Calculated properties

- HfTaW2Si2 (Fmm2), Ti substituting for W, 25% Ti: r2SCAN+SOC near-Fermi-level density of states (DOS, window half-width ≈ 0.4 eV) 0.568 states/eV per atom
- Ga₂Al₆N₆AsP (Cm): WC (remark: doubtful: it includes the strain energy of another functional's geometry) heat of formation -0.93 eV/atom